HSE predicts that N-decorated O vacancy near the interface of amorphous ZrO2 on amorphous Al2O3 (in the amorphous Al2O3, 0.1 Å away from interface 1) (remark: one site in one model; a nearby site is lower; a lower state of another sort isn't counted; includes a wider rearrangement of the stack; an unsure charge correction; this method missed its lab check) has a +4/+2 trap level above the valence band edge of amorphous ZrO2 of 1.12 eV.